Simulation summary

compound; space group; method; result
YbCoB5O10; P2_1/c; r²SCAN+U; "hole eff. mass (b direction) 28 m₀; hole band mass in a direction inclined at 9° to [001] 33 m₀"
Na3Ca2TaSe6; C2/m; r²SCAN+rVV10; "mh* along a 0.54 m₀; hole eff. mass (b direction) 0.63 m₀; out-of-plane hole effective mass (⊥ ab) 2.4 m₀"
NaMnInBr4; P21/m; r²SCAN+U+rVV10; "mh* along c 0.65 m₀; hole eff. mass (b direction) 2.1 m₀; effective hole mass mh along the reciprocal axis a* 9.4 m₀"
Li4CrNbO6; C2; r²SCAN+U; "effective mass of holes at 2° to the a-axis 28 m₀; hole eff. mass (b direction) 35 m₀"
Tl2US4; Pbam; r²SCAN+rVV10; "mh* along a 0.86 m₀; hole eff. mass (b direction) 1.1 m₀; mh* along c 1.2 m₀"
Na2SrMnBr6; R3; r²SCAN+U+rVV10; "ab-plane hole mass 7.1 m₀; mh* along c 6.0 m₀"
C10H16N2O8Pd; P1; r²SCAN+rVV10; "effective mass of holes at 9° to the a-axis 5.8 m₀; hole effective mass at 6° from the b axis 42 m₀"
Am2O2(CO3); Cmcm; r2SCAN; "mh* along c 3.3 m₀; hole eff. mass (b direction) 11 m₀; mh* along a 12 m₀"
KNd2NbO6; C2/m; r2SCAN; "hole eff. mass (b direction) 1.5 m₀; effective mass of holes at 4° to the bc-plane normal 2.3 m₀; hole band mass in a direction inclined at 4° to [001] 15 m₀"
Mg2MoO4(SeO3); P21; r2SCAN; "hole eff. mass (20° from ab-plane normal) 1.5 m₀; hole eff. mass (b direction) 3.9 m₀; effective mass of holes at 20° to the a-axis 4.5 m₀"
LiGdCr2O8; I-4m2; r2SCAN; "ab-plane hole mass 4.2 m₀; mh* along c 9.4 m₀"
InAlP2S8; P222; r²SCAN+rVV10; "hole eff. mass (b direction) 1.4 m₀; mh* along a 1.8 m₀; mh* along c 1.8 m₀"
CsBa2Nb3O10; P4/mmm; r2SCAN; ab-plane hole mass 1.3 m₀
Sb2OS2; C2/m; r²SCAN+rVV10; "effective mass of holes at 3° to the a-axis 0.86 m₀; hole eff. mass (b direction) 1.1 m₀; hole eff. mass (3° from ab-plane normal) 3.9 m₀"
SrHgF4; P4/mmm; r2SCAN; "ab-plane hole mass 3.3 m₀; mh* along c 7.9 m₀"
SrLaAuSeS2; Cmcm; r²SCAN+rVV10; "mh* along a 0.66 m₀; mh* along c 1.2 m₀; hole eff. mass (b direction) 11 m₀"
PbTh(PO4)2; P-1; r2SCAN; "m*h (8° off [1−1−1]) 1.7 m₀; effective mass of holes at 21° to the a-axis 3.0 m₀; m*h (8° off [01−1]) 12 m₀"
SrBi2O6; P-31m; r2SCAN; "ab-plane hole mass 9.5 m₀; mh* along c 2.8 m₀"
LaBeThN3; P2_1/m; r2SCAN; "hole eff. mass (6° from ab-plane normal) 0.70 m₀; hole eff. mass (b direction) 0.88 m₀; effective mass of holes at 6° to the a-axis 1.6 m₀"
Er2Zn(SO4)2(TeO3)2; P-1; r2SCAN; "effective mass of holes at 3° to the a-axis 1.9 m₀; hole band mass in a direction inclined at 16° to [001] 36 m₀; hole effective mass at 7° from the normal to the ac plane 44 m₀"
CsK2BS3; Pmmn; r²SCAN+rVV10; "mh* along a 1.2 m₀; mh* along c 1.5 m₀; hole eff. mass (b direction) 4.2 m₀"
Sr3MoN4; Pbca; r2SCAN; "hole eff. mass (b direction) 5.1 m₀; mh* along c 8.2 m₀; mh* along a 9.3 m₀"
NaPr2IrO6; P21/c; r2SCAN; "m*h (15° off [10−1]) 5.7 m₀; m*h (19° off [101]) 14 m₀"
Ga4NbO8; C2/m; r2SCAN; hole eff. mass (b direction) 0.29 m₀